- shorted MFM capacitor with a Pca21 ZrO₂(001) ferroelectric layer and SrVO₃(001) electrodes (VO₂ termination), 8 cation planes thick, cubic perovskite SrVO3 strained to fit the film, abrupt single-domain model, polarization counted from cubic fluorite, planes counted from the interface that the polarization points away from: r2SCAN+rVV10 (remark: not checked against measurements; the electrode is strained by up to 6.3%; an electrode reconstructed) local cation–anion polar displacement normal to the interface at cation plane 2 0.36 Å, local cation–anion polar displacement normal to the interface at cation plane 3 0.36 Å, local cation–anion polar displacement normal to the interface at cation plane 4 0.36 Å, local cation–anion polar displacement normal to the interface at cation plane 5 0.36 Å, local cation–anion polar displacement normal to the interface at cation plane 6 0.37 Å, local cation–anion polar displacement normal to the interface at cation plane 7 0.39 Å
- amorphous oxide of Ga and Zn in the atomic ratio 2:1, Ga atom (neighbours O at 1.89, 1.89, 1.99, 2.04 and 2.06 Å; nearest metal Ga at 2.82 Å; 2.1 Å from the defect) at an O vacancy holding one H (charge 0; as H on metal; the missing O was bonded to 2 Ga and 2 Zn; nearest metals Ga at 1.9 Å, Zn at 2.1 Å, Ga at 2.1 Å, Zn at 3.2 Å and Ga at 3.2 Å): HSE06 on r2SCAN geometries (remark: not checked against measurements; a learned potential made the glass; this method's Ga and In couplings were 30 to 70% too small in two measured radicals; the isotropic part lacks core polarization; this form is never the stable one in HSE06) isotropic ⁶⁹Ga hyperfine interaction A_iso 60.1 MHz, ⁶⁹Ga hyperfine tensor principal component with the smallest absolute value 55.3 MHz, ⁶⁹Ga hyperfine coupling Ayy (intermediate-magnitude principal value) 56.0 MHz, principal value of A(⁶⁹Ga) with the largest magnitude 68.9 MHz
- homonuclear pair of neutral lithium atoms in isolation, lowest-energy state found, zero impact parameter, as a function of c.m. collision energy: scalar-relativistic PBE0 (remark: not checked against measurements) turning-point distance for a collision energy of 1000 eV 0.0860 Å
- monoclinic hafnium(IV) oxide, Ti at the Hf position, charge +1, spin 1/2, about C1 symmetry, nucleus: O with 1 Ti at 2.07 Å and 2 Hf at 2.23 to 2.27 Å, with the most spin: HSE06 local p-channel spin population (PAW-sphere projection) 0.663 electrons
- gaseous AsO(OH)2, name: dihydroxooxoarsenic: binary-encounter-Bethe (BEB) theory on Hartree-Fock orbitals with an ωB97M-V threshold (remark: not checked against measurements; its ionization threshold is unsure) maximum total EI cross section 7.41 Å², electron impact energy at maximum σ_ion 92 eV
- Pt(111), with a quarter layer of O in fcc hollows (2×2), reaction Ru(dmbd)(CO)3 → C9H9O3Ru* + H* (dissociative adsorption; dmbd = 2,3-dimethylbutadiene), periodic surface cell, 1.07 nm²: RPBE//r2SCAN+rVV10 (remark: r2SCAN+rVV10 missed its lab check on barriers; a higher saddle may lie on the way; its electronic state is in doubt) barrier height referenced to the adsorbed state 1.46 eV, transition state energy with respect to the isolated reactants 2.36 eV, Ea,rev 0.07 eV, maximum uphill energy along the reaction pathway, from any state to any later one 2.36 eV
- dissociation step *Al(C₂H₅)₃Cl → *Al(C₂H₅)₂Cl + *C₂H₅ on the (110) facet of NiAl terminated by both Al and Ni: rev-vdW-DF2 dTS(Al-C), breaking bond 3.19 Å, imaginary frequency of the transition state (magnitude, rigid slab) 43 cm-1, net Bader charge on the adsorbate in the activated complex -0.41 e, zero-point vibrational energy correction to the forward reaction barrier -0.02 eV
- [Ru(C₃H₄N₂)(H₂O)₅]2+ (solvent: water), octahedral, singlet, ligand bound by 1 ring N, protonated at ring N; ligand, in any protonation state: pyrazole: B3LYP-D4/C-PCM with no outer waters Ru–N_ring bond distance 2.029 Å, shortest bond distance between ruthenium and an aqua ligand 2.134 Å, Ru–H2O bond length (max) 2.175 Å
- an isolated pair of neutral B and Cd atoms, lowest electronic state found, spin-unrestricted: scalar-relativistic LDA (remark: unlike r2SCAN's) net unpaired electron count at an internuclear distance of 0.35 Å 1, net unpaired electron count at an internuclear distance of 0.5 Å 1, net unpaired electron count at an internuclear distance of 0.9 Å 1, net unpaired electron count at an internuclear distance of 1 Å 1, net unpaired electron count at an internuclear distance of 1.1 Å 1, net unpaired electron count at an internuclear distance of 1.4 Å 1
- the gas-phase reaction MoCl(NMe2)4 → Mo(NMe2)4 + Cl: a collision-limit estimate on ωB97M-V//PBE0-D3(BJ) (remark: not checked against measurements; the functionals disagree widely) log10 of the upper limit to the high-pressure-limit rate constant (s⁻¹) at 200 °C -15.0, log10 of the upper limit to the high-pressure-limit rate constant (s⁻¹) at 300 °C -9.7, log10 of the upper limit to the high-pressure-limit rate constant (s⁻¹) at 400 °C -5.9
- hydroxylated bixbyite In2O3(111), with 3.4 bridging OH per nm², surface In atom (bonded to 5 O; 1.3 Å below the surface's top heavy atom; one of 3 alike): r2SCAN ΔSCF on r2SCAN+rVV10 geometries In 3d5/2 chemical shift referenced to the substrate's own In 3d5/2 line 0.20 eV, In 3d5/2 core-level shift excluding final-state screening, relative to the same line of the substrate 0.12 eV, ΔBE_final(In 3d5/2) vs. substrate peak 0.08 eV
- a-HfSiO₄, reaction Si-O + H2 → Si-H + H-O of one molecule with one Si-O bond, at one 1.6 Å bond picked for a low product, with the attacked Si bonded to 4 O, and the leaving O to 2 Si at an angle of 130° to the bond, at the transition state: r2SCAN+rVV10 (remark: a learned potential made the glass; the attacked bond doesn't fully break) Bader atomic charge Q of the attacked silicon centre 3.21 e, Bader effective charge of the departing O atom -1.54 e, Bader charge of the molecule-derived attacking H -0.49 e, QTAIM charge of the transferred H atom 0.42 e